Within r2SCAN+rVV10, the (023) face of YSc₂Te (Cmcm) is found to have a surface energy σ of 1.21 J m-2.